Calculated properties

1. product complex of the gas-phase protolysis Ni(CH2CHCH2)Cp + PH3 → Ni(PH2)Cp + CH3CHCH2, S = 0: ωB97M-V//ωB97X-D3(BJ) (remark: not checked against measurements) ΔH(298 K) relative to separated reactants -46.7 kJ mol⁻¹
2. reactant complex of the gas-phase protolysis Sc(Me-amd)3 + CH3OH → Sc(Me-amd)2(CH3O) + HMe-amd, singlet; HMe-amd: N,N'-dimethylacetamidine, Me-amd: N,N'-dimethylacetamidinate: r²SCAN-D4//ωB97X-D3(BJ) (remark: not checked against measurements) ΔH(298 K) relative to separated reactants -54.8 kJ mol⁻¹
3. intermediate of the gas-phase ligand exchange Sc(Me-amd)Cp2 + BH3 → ScHCp2 + BH2N(C(CH3)(NCH3))(CH3), singlet, with both the old and the new bonds; Me-amd: N,N'-dimethylacetamidinate: r²SCAN-D4//ωB97X-D3(BJ) (remark: not checked against measurements) ΔH(298 K) relative to separated reactants -163.4 kJ mol⁻¹
4. the reactant complex of the gas-phase abstraction Nb(CH3)3Cl2 + OH → Nb(CH2)(CH3)2Cl2 + H2O, doublet: r²SCAN-D4//ωB97X-D3(BJ) (remark: not checked against measurements) ΔH(298 K) relative to separated reactants -72.2 kJ mol⁻¹
5. Hf(CH3O)4···F pre-reaction complex for gas-phase abstraction leading to Hf(CH3O)3(HCHO) + HF, 2S+1 = 2: r²SCAN-D4//ωB97X-D3(BJ) (remark: not checked against measurements) ΔH(298 K) relative to separated reactants -246.6 kJ mol⁻¹
6. reactant complex of the gas-phase reaction Ru(dmpd)2 + Si(OH)(NH2)3 → Ru(OSi(NH2)3)(dmpd) + Hdmpd, singlet; second reactant: a molecular model of a silanol on nitride; surface modeled: silicon nitride; Hdmpd: 2,4-dimethyl-1,3-pentadiene, dmpd: 2,4-dimethylpentadienyl: PBE0-D3(BJ)//ωB97X-D3(BJ) (remark: not checked against measurements) ΔH(298 K) relative to separated reactants -21.9 kJ mol⁻¹
7. Ru(OH)Cl(CO)3···H2O precursor complex on the gas-phase protolysis pathway to Ru(OH)2(CO)3 + HCl, S = 0: ωB97M-V//ωB97X-D3(BJ) (remark: not checked against measurements) ΔH(298 K) relative to separated reactants -104.2 kJ mol⁻¹
8. Si(CH3)4···O pre-reaction complex for gas-phase abstraction leading to Si(CH2)(CH3)3 + OH, S = 1: ωB97M-V//ωB97X-D3(BJ) (remark: not checked against measurements) ΔH(298 K) relative to separated reactants -2.0 kJ mol⁻¹
9. intermediate species in the vapor-phase ligand exchange of ZrF4 with TiCl4 producing ZrClF3 and TiCl3F, singlet, with both the reactant and the product bonds: PBE0-D3(BJ)//ωB97X-D3(BJ) (remark: not checked against measurements) ΔH(298 K) relative to separated reactants -21.2 kJ mol⁻¹
10. reactant complex of the gas-phase abstraction Ti(CH3)2Cp2 + CH3 → Ti(CH2)(CH3)Cp2 + CH4, 2S+1 = 2: PBE0-D3(BJ)//ωB97X-D3(BJ) (remark: not checked against measurements) ΔH(298 K) relative to separated reactants -4.6 kJ mol⁻¹
11. reactant complex of the gas-phase abstraction Pt(CH3)3Cp + CH3 → Pt(CH2)(CH3)2Cp + CH4, 2S+1 = 2: r²SCAN-D4//ωB97X-D3(BJ) (remark: not checked against measurements) ΔH(298 K) relative to separated reactants -1.8 kJ mol⁻¹
12. reactant complex of the gas-phase protolysis MnCp2 + CH3C(O)OH → Mn(CH3C(O)O)Cp + CpH, sextet: ωB97M-V//ωB97X-D3(BJ) (remark: not checked against measurements; a ground state's spin is unsure) ΔH(298 K) relative to separated reactants -30.2 kJ mol⁻¹
13. the reactant complex of the gas-phase oxidative addition Pt(CH3)2(CO) + HI → PtH(CH3)2I(CO), singlet: ωB97M-V//ωB97X-D3(BJ) (remark: not checked against measurements) ΔH(298 K) relative to separated reactants -57.8 kJ mol⁻¹
14. pre-reaction complex of the gas-phase ligand exchange ReF6 + TiCl4 → ReClF5 + TiCl3F, 2S+1 = 2: ωB97M-V//ωB97X-D3(BJ) (remark: not checked against measurements; strong spin-orbit coupling is left out) ΔH(298 K) relative to separated reactants -8.8 kJ mol⁻¹
15. reactant complex of the gas-phase ligand exchange Cu(acac)2 + AlI3 → Cu(acac)I + Al(acac)I2, doublet; acac: acetylacetonate: r²SCAN-D4//ωB97X-D3(BJ) (remark: not checked against measurements) ΔH(298 K) relative to separated reactants -145.7 kJ mol⁻¹
16. pre-reaction adduct of WO2Cl2 and (CH3)2NNH2 on the gas-phase protolysis path yielding WO2(CH3N(CH3)NH)Cl + HCl, S = 0: ωB97M-V//ωB97X-D3(BJ) (remark: not checked against measurements) ΔH(298 K) relative to separated reactants -101.3 kJ mol⁻¹
17. TaF5···PH3 precursor complex on the gas-phase protolysis pathway to Ta(PH2)F4 + HF, S = 0: PBE0-D3(BJ)//ωB97X-D3(BJ) (remark: not checked against measurements) ΔH(298 K) relative to separated reactants -58.5 kJ mol⁻¹
18. gas-phase MoBr4·N2O reactant complex for oxygen transfer giving MoOBr4 + N2, S = 1: r²SCAN-D4//ωB97X-D3(BJ) (remark: not checked against measurements) ΔH(298 K) relative to separated reactants -7.2 kJ mol⁻¹
19. product complex of the gas-phase protolysis MnCp2 + HCOOH → Mn(HCOO)Cp + CpH, sextet: PBE0-D3(BJ)//ωB97X-D3(BJ) (remark: not checked against measurements; a ground state's spin is unsure) ΔH(298 K) relative to separated reactants -69.4 kJ mol⁻¹
20. intermediate of the gas-phase ligand exchange Rh(EtCp)(CO)2 + AlH3 → RhH(CO)2 + AlH2(EtCp), singlet, with both the reactant and the product bonds: r²SCAN-D4//ωB97X-D3(BJ) (remark: not checked against measurements) ΔH(298 K) relative to separated reactants -62.2 kJ mol⁻¹
21. complex of MoH(CH2CHCH2)3 with BH2CH2CHCH2 formed when Mo(CH2CHCH2)4 and BH3 exchange ligands in the gas phase, S = 0: r²SCAN-D4//ωB97X-D3(BJ) (remark: not checked against measurements) ΔH(298 K) relative to separated reactants -126.3 kJ mol⁻¹
22. reactant complex of the gas-phase oxidative addition Ru(acac)2(CO) + SiH2Cl2 → RuH(SiHCl2)(acac)2(CO), singlet; acac: acetylacetonate: PBE0-D3(BJ)//ωB97X-D3(BJ) (remark: not checked against measurements) ΔH(298 K) relative to separated reactants -42.3 kJ mol⁻¹